Calculated properties

TiReSi (P-62m, #189)
functional: PBEsol
density of states within about 0.2 eV of the Fermi energy: 0.261 states/eV per atom